DFT results

Formula & Symmetry & Case & Theory & Remark & Result \\
\hline
wurtzite GaN & P63mc & Si on Ga's site next to a vacancy of Ga, charge -1, spin 1/2, about C1 symmetry, nucleus: Ga with 4 N at 1.92 to 1.96 Å, 1.92 Å from the atom with the most spin, the higher in isotropic coupling's size of 2 such & r²SCAN on HSE06 geometries & - & C_Q(⁶⁹Ga) 12.5 MHz; local spin population from Voronoi analysis -0.006 electrons \\
the reaction Hf(HN(CH3)2)(NH)* → Hf(NH)* + HN(CH3)2* on Hf/N-terminated HfN(100) & - & - & harmonic transition-state theory on RPBE//rev-vdW-DF2 & the program warned about an electronic state & log₁₀ of the forward rate constant k_f (s⁻¹) at 200 °C 1.1; log₁₀ of the forward rate constant k_f (s⁻¹) at 300 °C 3.1; log₁₀ of the forward rate constant k_f (s⁻¹) at 400 °C 4.5; log10 of the reverse rate constant in s⁻¹ at 300 °C, per site at unit coverages 7.5 \\
the gas-phase ion-pair formation e⁻ + SiCl2(SH) → SiCl2⁺ + SH⁻ + e⁻ & - & - & PBE0-D3(BJ)//ωB97X-D3(BJ) & not checked against measurements & thermodynamic threshold (T = 0 K) 9.46 eV \\
Li interstitial in a-WO3 & - & charge +1, mean over cells & HSE06 on r²SCAN geometries & not checked against measurements; a learned potential made the glass & ΔE‡ for 10 Å migration from the lowest-energy site 0.97 eV \\
reaction ReO3Br⁺(g) → ReO2Br⁺(g) + O(g) & - & - & ωB97M-V//ωB97X-D3(BJ) & not checked against measurements & energy of dissociation at 0 K 3.63 eV \\
rutile tin(IV) oxide & P42/mnm & Sn-site Sb, charge +1, no free-carrier scattering, 1e20 defects/cm³, averaged over directions & r²SCAN + T-matrix and Boltzmann transport & this method missed its lab check on dopants that give free carriers & lattice thermal conductivity κ_L at 300 K in the mass-only approximation for defect scattering 47.1 W/m·K \\
CoSi2-on-CoSi2(111) thermal ALD (Si-terminated starting surface, Co2(CO)8 pulse, then SiH4 pulse, then H2 pulse) & - & doses: 10 Pa for 2 s then 100 Pa for 10 s then 100 Pa for 10 s, with 5 s purges & a mean-field microkinetic model on r²SCAN+rVV10//rev-vdW-DF2 (worse than guessing on published processes) & this model missed its lab check; growth from the precursor alone may be false; the model has no sink for the precursor's carbon, so any that stays limits growth; no growth of CoSi2, with solid SiC favoured; that may be false, as this functional puts deposition too far uphill & net growth per cycle (GPC) of Co at 100 °C 0.00 atoms/nm²; net growth per cycle (GPC) of Si at 100 °C 0.00 atoms/nm² \\
copper & Fm-3m & random distribution of interstitial carbon, 2.9 per 100 lattice sites, atoms at rest, averaged over directions & LDA + Kubo-Greenwood on PBEsol geometries & not checked against measurements & ρ_res 21.5 μΩ-cm; residual electrical resistivity normalized by defect concentration 7.5 μΩ cm per % of sites \\
organosilicate glass (SiCOH) with CH3/Si = 1/3 (Si30C10O55H30 model) & - & reaction Si-CH3 + H2 → Si-H + CH4 of one molecule with one Si-CH3 bond, at one 1.83 Å bond picked for a low transition state, with the attacked Si bonded to 3 O and 1 C, and the leaving C to 3 H and 1 Si at angles of 107°, 112° and 113° to the bond, in the product & r²SCAN+rVV10 & the glass is a bond-switching model & net Bader charge of the silicon atom under attack 3.13 e; Bader effective charge of the attacking H atom from the molecule -0.66 e \\
free-standing ZrO2 slab (parent phase: antipolar orthorhombic Pbca, orientation: (010), cation layers: 6) & - & indexed on a 10.1 × 5.3 × 5.1 Å cell, with 2 H2O taken up on each face per 51 Å² cell & r²SCAN on r²SCAN+rVV10 geometries & not checked against measurements; sensitive to the arrangement of H & vacuum-level difference ΔE_vac between the two sides (absolute value) 0.00 eV \\
an isolated pair of neutral Na and Ba atoms & - & lowest electronic state found & scalar-relativistic r²SCAN & - & highest occupied one-electron energy level at an internuclear separation of 0.2 Å -2.48 eV; highest occupied one-electron energy level at an internuclear separation of 0.25 Å -2.21 eV; highest occupied one-electron energy level at an internuclear separation of 0.3 Å -2.21 eV; highest occupied one-electron energy level at an internuclear separation of 0.35 Å -2.20 eV; highest occupied one-electron energy level at an internuclear separation of 0.4 Å -1.87 eV; highest occupied one-electron energy level at an internuclear separation of 0.45 Å -2.91 eV \\
F interstitial in 3:2:1 (In:Ga:Zn) amorphous In-Ga-Zn oxide & - & charge -1, as a fluoride ion, with F bonded to Ga at 2.00 Å, In at 2.30 Å, In at 2.51 Å & r2SCAN & a learned potential made the glass & largest harmonic vibrational wavenumber with only the defect atoms free to move 359 1/cm; Bader charge on that F atom -0.80 e \\
tungsten monocarbide & P-6m2 & WC-type structure, in tension along [10-10], other stresses relaxed & r2SCAN & not checked against measurements & engineering tensile strain at peak stress 22.5 % \\
Gd-doped m-Hf0.5Zr0.5O2 (P21/c), 6.25 cat% Gd, with 1.56% compensating O vacancies & - & clamped to the polar phase's (001) plane at -1% biaxial strain, in its own lowest orientation, one quasi-random Hf15Zr15Gd2O63 cell & LDA & not checked against measurements & shortest pseudocubic lattice parameter 4.965 angstrom; length of the middle pseudocubic axis 5.161 angstrom; largest of the three pseudocubic cell lengths 5.301 angstrom \\
amorphous In-Ga-Zn oxide (In:Ga:Zn = 2:3:1) & - & Ga atom (neighbours O at 1.87, 1.90, 1.93 and 1.97 Å; H at 1.69 Å; nearest metal Ga at 2.91 Å; 1.69 Å from the defect) at an O vacancy holding one H (charge +1; as H on metal; the missing O was bonded to 1 In and 2 Ga; nearest metals Ga at 2.0 Å, In at 2.0 Å, Ga at 2.4 Å, Ga at 3.5 Å and Zn at 3.5 Å) & r2SCAN & such values missed their lab check; a learned potential made the glass & ⁷¹Ga C_Q 15.0 MHz; quadrupole asymmetry parameter η 0.40 \\
Si3N4(0001) (β phase, NH2: 6.0 nm⁻², NH: 6.0 nm⁻²) & - & surface N atom (bonded to 2 H and Si, and to Al of the adsorbate; donating an H bond to N; level with the adsorbate-free surface's top heavy atom) beside intact adsorbed AlMe2Cl, coverage 0.67 per nm² & r²SCAN ΔSCF on r²SCAN+rVV10 geometries & its lab check passed, but had no case like this & nitrogen 1s ionisation energy referred to the adsorbate-free surface's vacuum level after calibration against a single measured line 402.85 eV; binding energy offset of the nitrogen 1s photoemission peak from the substrate's own peak 2.43 eV; initial-state N 1s chemical shift referenced to the substrate signal 1.70 eV; final-state term of ΔE_B(N 1s) relative to the substrate peak 0.73 eV \\
(0001)-oriented hexagonal La2O3 with a hydroxylated surface carrying 10.0 OH sites per nm² & - & surface O atom (bonded to 2 La, and to Zr of the adsorbate; level with the adsorbate-free surface's top heavy atom) beside the adsorbed product of the step O-H* + ZrCp(NMe2)3 → O-Zr(C5H5)(NMe2)2* + HNMe2, coverage 0.83 per nm² & r²SCAN on r²SCAN+rVV10 geometries & one of several forms of this termination; the surface is metastable, as it has a lower form; the product may have lower forms & ground-state QTAIM charge of O -1.27 e \\
gaseous MoF4Cl2 & - & name: dichlorotetrafluoromolybdenum & ωB97X-D3(BJ) & - & Hirshfeld charge on Mo 0.99 e; per-atom F Hirshfeld charge -0.19 e; per-atom Cl Hirshfeld charge -0.11 e \\
dissociative electron attachment to gas-phase ReOF5 yielding F⁻ and ReOF4 & - & - & B2GP-PLYP-D3(BJ)//ωB97X-D3(BJ) & not checked against measurements & thermodynamic threshold (T = 0 K) -0.46 eV \\
TiSi(210) surface reaction CH3I* → CH3* + I* (Si-terminated slab, cell edges b < c < a) & - & - & optB88-vdW//rev-vdW-DF2 & the same calculation in rev-vdW-DF2 missed its lab check & transition-state energy relative to the adsorbed reactant 0.71 eV; E_a,app (from the gas-phase reactant) -0.25 eV \\
SrF2(111) facet & - & reaction Sr* + 2 F* + Hacnac(g) → Sr vacancy + SrF(acnac)(g) + HF(g) (acnac = 4-iminopent-2-en-2-olate) at a top Sr atom (originally bonded to 7 F), 1.29 nm² cell & RPBE//r²SCAN+rVV10 & r2SCAN+rVV10 missed its lab check on which materials etch & overall reaction energy per atom removed 5.13 eV \\
4H-SiC & P63mc & P on Si's site next to a vacancy of C, 4H polytype, charge +2, spin 1/2, on the quasi-cubic site of C and the quasi-cubic site of Si, about C3v symmetry, nucleus: P with 3 C at 1.81 Å, part of the defect and with the most spin & HSE06 & - & local spin population from Voronoi analysis 0.357 electrons; site-projected net spin of s character (PAW sphere) 0.051 electrons; p-projected spin magnetization within the atom's PAW sphere 0.210 electrons; d-orbital spin population in the atom's PAW sphere 0.003 electrons \\
amorphous In-Ga-Zn oxide (In:Ga:Zn = 1:3:2) & - & O atom (bonded to 2 In, 1 Ga and 1 Zn; 3.31 Å from the defect) at interstitial H (charge -1; as a hydroxyl; nearest metals Ga at 2.4 Å, Ga at 2.4 Å, In at 2.6 Å, In at 2.6 Å and Ga at 3.0 Å) & r2SCAN & not checked against measurements; a learned potential made the glass; it may ionize in a larger cell; metals trap two of the electrons, and in HSE06 such forms are almost never as stable as charge +1; without the cell's charged background, about 0.2 eV higher per unit of positive charge; with the core hole its sign may differ & initial-state chemical shift of the O 1s binding energy from its mean in the defect-free film 0.04 eV; initial-state chemical shift of the O 1s XPS binding energy from the same atom's defect-free value -0.50 eV \\
ionizing electron–molecule collision e + Co(SiCl3) → SiCl3 + Co⁺ + 2e in the gas phase & - & - & r²SCAN-D4//ωB97X-D3(BJ) & not checked against measurements & thermodynamic threshold (T = 0 K) 10.55 eV \\